Simulation summary

compound  symmetry  system  method  remark  result
triclinic Ag3(AsF6)F6  P-1, #2  -  DFT (r2SCAN)  without LO-TO splitting  highest optical phonon frequency at Γ 716 1/cm
Mg2B24C  P-4n2  holes  HSE06 with spin–orbit coupling  -  S (600 K, doping 1e+18 cm⁻³) 715 μV/K; S (600 K, doping 1e+19 cm⁻³) 517 μV/K; S (600 K, doping 1e+20 cm⁻³) 321 μV/K; S (600 K, doping 1e+21 cm⁻³) 133 μV/K